Computed values

1. Na3HgBi (space group P21/m), (10-2) surface: r2SCAN+rVV10 surface energy σ 0.40 J m-2